C40 NbSi2 (space group P6222) | OFR2 | density: 5.69 g/cm^3 | DOS(EF): 0.36 per eV per atom; vs measured: density 5.65 g/cm³ (CrSi2 type, from lattice parameters)
MgGe2Te4 (space group R-3m), no spin | r²SCAN+rVV10 | density: 5.88 g/cm^3 | cohesive energy (E_coh): 3.09 eV/atom | DOS(EF): 0.349 per eV per atom
InGa2AlO6 (space group Cm) | r²SCAN+rVV10 | density: 5.72 g/cm^3 | signed distance to the hull of all other phases (positive above): 52 meV/atom | cohesive energy (E_coh): 5.30 eV/atom
Th5Pd2 (space group C2/c) | r²SCAN | density: 11.34 g/cm^3 | signed distance to the hull of all other phases (positive above): 55 meV/atom | cohesive energy (E_coh): 5.80 eV/atom | DOS(EF): 1.10 per eV per atom
RbAuSeS2 (space group C2/c) | r²SCAN | density: 4.83 g/cm^3 | signed distance to the hull of all other phases (positive above): 24 meV/atom | cohesive energy (E_coh): 3.05 eV/atom
AlSbO4 (space group C2/m) | r²SCAN | density: 5.01 g/cm^3 | signed distance to the hull of all other phases (positive above): 125 meV/atom | cohesive energy (E_coh): 5.11 eV/atom
hexagonal La2O3 (space group P-3m1) | r²SCAN | density: 6.58 g/cm^3 | signed distance to the hull of all other phases (positive above): -446 meV/atom | cohesive energy (E_coh): 6.96 eV/atom; vs measured: density 6.57 g/cm³ (hexagonal, theoretical density), cohesive energy 7.052 eV per atom (heats of formation)
MgNiSi2O6 (space group C2/c) | r²SCAN+U | density: 3.65 g/cm^3 | signed distance to the hull of all other phases (positive above): 22 meV/atom
ScGe3 (space group Cmcm) | r²SCAN+rVV10 | density: 5.97 g/cm^3 | signed distance to the hull of all other phases (positive above): 40 meV/atom | cohesive energy (E_coh): 4.52 eV/atom | DOS(EF): 0.31 per eV per atom
ZrNb3P4 (space group Pm-3m), no spin | r²SCAN | density: 6.10 g/cm^3 | cohesive energy (E_coh): 5.70 eV/atom | DOS(EF): 0.641 per eV per atom
GdPtGa2 (space group Cmcm) | r²SCAN | density: 10.97 g/cm^3 | signed distance to the hull of all other phases (positive above): -20 meV/atom | cohesive energy (E_coh): 4.82 eV/atom | DOS(EF): 0.35 per eV per atom
W2OsB2 (space group Pnnm) | r²SCAN | density: 17.26 g/cm^3 | signed distance to the hull of all other phases (positive above): 35 meV/atom | cohesive energy (E_coh): 7.54 eV/atom | DOS(EF): 0.48 per eV per atom